Simulation summary

Compound & System & Method & Remark & Energy of the solute at its most stable segregation site minus that on a substitutional site in bulk NiAl [eV] \\
\hline
Mo in place of Al at the NiAl(110)/AlN(000-1) (wurtzite, N-terminated) coincidence interface & solute coverage 1 atom per 0.93 nm², 8:11 coincidence cell, 12.4° rotation, AlN strained 3.7% and -2.7% & PBEsol & not checked against measurements; an idealized interface, with no sites tried inside the AlN & -0.43 \\